First-principles data

We ran r2SCAN on the Sc-Pt-Zn compound Sc3Pt4Zn2 [#12] and found that its mean first-shell distance at the Pt site is 2.937 Å. We ran SG4 on the hafnium niobium telluride Hf2Nb3Te4 [#8] and found that its DOS within ~0.2 eV of E_F is 0.432 states/eV per atom. We ran r2SCAN on ordered Hf1.5Ti0.5Pt3 [#38] (-1% (001) biaxial strain) and found that its longest Ti bond length in the first coordination shell is 3.391 Å and its strain component in the direction normal to (001) is 0.863 %. When MgZnGe [P63/mmc] is calculated with PET-OMAD-S (machine-learned potential), the C44 is 23.09 GPa, the VRH Poisson's ratio is 0.268, the longitudinal sound velocity v_l (polycrystalline) is 4.495 km/s, the transverse sound velocity v_t of the polycrystalline aggregate is 2.531 km/s and the Debye temperature (elastic) is 318.0 K.